{"formula": "SrCu4Sn2", "sg": "I4/mcm", "case": "-1.2% biaxial strain in the (001) plane", "xc": "PET-MAD-S 1.6 (machine-learned potential)", "strain energy Es [meV atom⁻¹]": 2.694, "avg. in-plane stress (+ = tension) [GPa]": -1.980}
{"formula": "orthorhombic ordered Ge0.4Si0.6", "sg": "Imma, No. 74", "case": "(010)-plane biaxial strain: +2%", "xc": "DFT (PBEsol)", "strain energy Es [meV atom⁻¹]": 9.477, "avg. in-plane stress (+ = tension) [GPa]": 3.595}
{"formula": "CaAu4In2", "sg": "I4/mmm", "case": "-1% biaxial strain in the (100) plane", "xc": "PET-OMat-S (machine-learned potential)", "strain energy Es [meV atom⁻¹]": 1.034, "avg. in-plane stress (+ = tension) [GPa]": -0.878}
{"formula": "trigonal sulfur", "sg": "P3_221, No. 154", "case": "+1% [0001] uniaxial strain", "xc": "PET-OMat-S+D3(BJ) (machine-learned potential)", "strain energy Es [meV atom⁻¹]": 0.895, "uniaxial stress σ (positive in tension) [GPa]": 1.239}
{"formula": "orthorhombic indium sulfide (In3S4)", "sg": "Cmmm, No. 65", "case": "ε = -3% along [010], all other strain components zero", "xc": "vdW-DF-cx", "remark": "doubtful", "strain energy Es [meV atom⁻¹]": 7.976}
{"formula": "orthorhombic ordered Ga0.625Al0.375P", "sg": "Amm2, No. 38", "case": "-3% [001] uniaxial strain", "xc": "DFT (PBEsol)", "strain energy Es [meV atom⁻¹]": 5.161, "uniaxial stress σ (positive in tension) [GPa]": -2.577}
{"formula": "SrAg4Zn", "sg": "P-6m2", "case": "+2% biaxial strain in the (0001) plane", "xc": "optB88-vdW", "strain energy Es [meV atom⁻¹]": 4.647, "avg. in-plane stress (+ = tension) [GPa]": 1.658}
{"formula": "wurtzite cadmium oxide", "sg": "P6_3mc, No. 186", "case": "-1% [11-20] uniaxial strain", "xc": "AM05", "strain energy Es [meV atom⁻¹]": 0.255, "uniaxial stress σ (positive in tension) [GPa]": -0.523}
{"formula": "orthorhombic ordered MgTe0.2Se0.8", "sg": "Immm, No. 71", "case": "(100)-plane biaxial strain: +1%", "xc": "CHGNet 0.3.0 (machine-learned potential)", "strain energy Es [meV atom⁻¹]": 1.249, "avg. in-plane stress (+ = tension) [GPa]": 0.864}
{"formula": "hexagonal germanium dioxide", "case": "-2% [0001] uniaxial strain", "xc": "r2SCAN meta-GGA", "strain energy Es [meV atom⁻¹]": 1.906, "uniaxial stress σ (positive in tension) [GPa]": -2.019}
{"formula": "monoclinic indium gallium aluminum arsenide (In4GaAlAs6)", "sg": "Cm, No. 8", "case": "(001)-plane biaxial strain: -0.8%", "xc": "DFT (PBEsol)", "strain energy Es [meV atom⁻¹]": 1.240, "avg. in-plane stress (+ = tension) [GPa]": -0.941}
{"formula": "orthorhombic intermetallic LaPdZn", "sg": "Pnma, No. 62", "case": "-1% [001] uniaxial strain", "xc": "SevenNet-l3i5 (machine-learned potential)", "strain energy Es [meV atom⁻¹]": 0.246, "uniaxial stress σ (positive in tension) [GPa]": -0.347}